According to LDA, HfTiMo₂Si₈ [P2] has a density of states within about 0.4 eV of the Fermi level of 0.355 states/eV per atom.